Calculated properties

Formula	Symmetry	measured	Functional	Mass density [g/cc]	Formation energy with respect to competing phases [meV/atom]	Crystal binding energy relative to isolated atoms [eV per atom]
K2VS2F	P-3m1	-	r2SCAN+rVV10	2.97	24	4.18
Ga4SnSb2S	No. 121	-	r2SCAN+rVV10	5.27	69	3.26
InPO4·H2O	P-1	density = 4.088 g/cm³ (triclinic, calculated from X-ray cell)	r2SCAN+rVV10	4.17	-8	4.70
BaCoO2	P3121	-	r2SCAN meta-GGA	5.73	13	5.12